Computed values

According to PET-MAD-S 1.6 (machine-learned potential), ZnGa4P4S (R3m, No. 160) has a G_H of 46.50 GPa, an aggregate Young's modulus Y (VRH) of 116.0 GPa, an elastic stiffness coefficient c11 of 147.9 GPa, an elastic stiffness coefficient c12 of 44.92 GPa, an elastic stiffness coefficient c13 of 36.04 GPa and an elastic stiffness coefficient c33 of 157.3 GPa.
According to DFT (LDA), AgGaSe2 (Pmn21, No. 31) (remark: doubtful: it includes the strain energy of another functional's geometry) has a relative energy vs. the I-42d polymorph of 75.81 meV per atom.
At the DFT-PBEsol level, K2BiRuO6 (Fm-3m, No. 225) shows a net magnetic moment μ of 0.10 Bohr magnetons per atom.
According to HSE12, Ag2ZnSiS2Se2 (Fmm2, No. 42) (constrained to the Ag2ZnGeS2Se2 lattice) has a calculated direct gap E_g,dir of 1.997 eV.